Simulation summary

Compound  Case  Functional  Remark  Result
bare monoclinic HfO2(-111)  surface Hf atom (bonded to 6 O, and to C of the adsorbate; 0.9 Å below the adsorbate-free surface's top heavy atom) beside intact adsorbed AlMe2Cl, coverage 0.76 per nm²  PBEsol ΔSCF on r²SCAN+rVV10 geometries  its lab check passed, but had no case like this; less sure for a transition metal in a compound  Hf 4f7/2 binding energy shift relative to the substrate peak 0.16 eV
(101) surface of α-cristobalite SiO2 with a single-silanol density of 4.9 nm⁻²  Hf atom (in C13H17Hf; bonded to 11 C, and to O of the surface) of the adsorbed product of the step O-H* + Hf(MeCp)2Me(OMe) → O-Hf(MeCp)2Me* + MeOH, coverage 0.61 per nm²  PBEsol ΔSCF on r²SCAN+rVV10 geometries  not checked against measurements; the product may have lower forms; less sure for a transition metal in a compound  core-level Hf 4f7/2 binding-energy shift (relative to Hf bonded to O and 11 C in gaseous Hf(MeCp)2Me(OMe)) 0.47 eV